Computed values

We ran DFT-r2SCAN on W5TiAl2 (P-4m2) and found that its phonon-limited resistivity at 300 K is 76.5 μΩ cm.
We ran DFT-PBEsol on SrIrZn (P-6m2) and found that its phonon-limited resistivity at 300 K is 7.9 μΩ cm.
We ran DFT-r2SCAN on SrNi2P2 (I4/mmm) and found that its phonon-limited resistivity at 300 K is 30.7 μΩ cm.
When ZrNi2In (P63/mmc) is calculated with DFT-r2SCAN, the phonon-limited resistivity at 300 K is 20.2 μΩ cm.